## Si(111):OH (one OH bound to each first-layer Si), etch step (*Si)3Si(OH) + HF(g) + H2O(g) → (*Si)3SiF + H2O(g) + H2O(g) (HF replacing OH, with H2O as the proton's relay), 1.15 nm² supercell
HSE06-D3(BJ)//r2SCAN+rVV10 with a CCSD(T) cluster correction results
remark: not checked against measurements
pre-reaction coadsorption energy of the two molecules (negative values indicate binding): -1.47 eV
reaction energy from separated reactants to separated products: -0.28 eV
ΔE_rxn from isolated reactants to adsorbed products (before desorption): -1.36 eV
total desorption energy of the two gaseous products: 1.07 eV

## zb-ZnS(110) with 1 ML H2S (one per top Zn), a third of the H2S dissociated to SH + H, etch step *Zn + *SH + HF(g) + HF(g) → *Zn-F + HF(g) + H2S(g) (HF turning SH into H2S, with a second HF as the proton's relay), surface unit cell of 1.22 nm²
RPBE//r2SCAN+rVV10 results
remark: not checked against measurements; the reference surface relaxed to a lower form
ΔE_co-ads of the two molecules prior to reaction (negative means binding): -0.44 eV
most favorable ΔE_r among the sites examined, with reactants and products both at infinite separation: -0.04 eV

## α-cristobalite SiO2(101) with 4.9 single silanols per nm², etch step (*O)SiF3 + HF(g) + MeOH(g) → *OH + CH3OH(g) + SiF4(g) (HF breaking the last Si-O back bond, with MeOH as the proton's relay; once the site has reacted with 2 HF), 1.63 nm² cell
r2SCAN+rVV10 results
remark: not checked against measurements
pre-reaction coadsorption energy of the two molecules (negative values indicate binding): -1.42 eV
reaction energy from separated reactants to separated products: -0.10 eV
rxn energy (sep. reactants → sep. products, best site found): -0.19 eV
ΔE_rxn from isolated reactants to adsorbed products (before desorption): -1.31 eV
total desorption energy of the two gaseous products: 1.21 eV

## β-Si3N4(10-10) with 4.5 NH2 and 4.5 NH per nm², etch step (*N)SiF3 + HF(g) + H2O(g) → *NH + H2O(g) + SiF4(g) (HF breaking the last Si-N back bond, with H2O as the proton's relay; once the site has reacted with 2 HF; the site also has a dative bond to *NH2), 1.32 nm² cell
RPBE//r2SCAN+rVV10 results
remark: not checked against measurements
pre-reaction coadsorption energy of the two molecules (negative values indicate binding): -0.71 eV
reaction energy from separated reactants to separated products: -1.07 eV
ΔE_rxn from isolated reactants to adsorbed products (before desorption): -1.31 eV
total desorption energy of the two gaseous products: 0.24 eV

## hydrogen-passivated Si0.5Ge0.5(100)-2×1 surface with a single H bonded to every dimer atom, etch step (*GeH)(*Si)2Si(OH) + H2O(g) + H2O(g) → (*Si)2Si(OH)2 + *GeH2 + H2O(g) (H2O breaking the Si-Ge dimer bond, with a second H2O as the proton's relay), target Si bound before the step to O at 1.66 Å, Ge at 2.47 Å and two Si neighbours at 2.35 and 2.36 Å, 2.47 Å bond severed, in-plane cell area 1.22 nm²
r2SCAN+rVV10 results
remark: not checked against measurements; one random arrangement of the alloy
pre-reaction coadsorption energy of the two molecules (negative values indicate binding): -0.92 eV
reaction energy from separated reactants to separated products: -1.03 eV
ΔE_rxn from isolated reactants to adsorbed products (before desorption): -1.36 eV
energy required to desorb the volatile reaction product: 0.33 eV

## Ge(110), with one H on each top Ge atom, etch step (*Ge)Ge(OH)3 + H2O(g) + NH3(g) → *GeH + Ge(OH)4(g) + NH3(g) (H2O breaking the last Ge-Ge back bond, with NH3 as the proton's relay; once the site has reacted with 2 H2O), 1.36 nm² cell
HSE06-D3(BJ)//r2SCAN+rVV10 results
remark: not checked against measurements
pre-reaction coadsorption energy of the two molecules (negative values indicate binding): -0.98 eV

## amorphous Si2N2O with NH2, OH and NH surface densities of 1.7, 3.4 and 3.4 nm⁻², respectively, etch step (*NH)2(*O)SiF + HF(g) + NH3(g) → (*NH)(*O)SiF2 + *NH2 + NH3(g) (HF breaking the Si-N back bond, with NH3 as the proton's relay), Si site with initial bond lengths Si–F 1.59 Å, Si–O 1.64 Å, Si–N 1.69 and 1.71 Å, 1.71 Å bond cleaved, 1.18 nm² cell
HSE06-D3(BJ)//r2SCAN+rVV10 results
remark: not checked against measurements; a proton is already shared or passed in the adsorbed state; one patch of a glass that a learned potential made; one site of one small amorphous model; the surface is metastable, as it has a lower form
pre-reaction coadsorption energy of the two molecules (negative values indicate binding): -1.54 eV

## hydroxylated m-HfO2(001) (7.6 bridging OH nm⁻²), etch step *Hf + *OH + HF(g) + NH3(g) → *Hf-F + H2O(g) + NH3(g) (HF turning OH into H2O, with NH3 as the proton's relay), surface unit cell of 1.06 nm²
r2SCAN+rVV10 results
remark: not checked against measurements
ΔE_co-ads of the two molecules prior to reaction (negative means binding): -1.28 eV
reaction energy from the separated reactants to the separated products: 0.49 eV
most favorable ΔE_r among the sites examined, with reactants and products both at infinite separation: -0.47 eV

## (0001) surface of GaN with an Cl : top-Ga ratio of 3 : 4, etch step *GaCl2 + *N + HF(g) + HF(g) → *GaCl2-F + *N-H + HF(g), where F is shared with Ga and Ga (HF splitting its H-F bond over GaCl2 and N, with a second HF as the proton's relay), surface unit cell of 1.05 nm²
ωB97M-V//r2SCAN+rVV10 results
remark: not checked against measurements; the polar slab has an unscreened field
ΔE_co-ads of the two molecules prior to reaction (negative means binding): -0.97 eV